LDA run on NaFeGe2O6 (space group C2/c, no. 15), (110) face, 13.1 Å film (remark: not the ground state) finished: calculated band gap Eg = 0.77 eV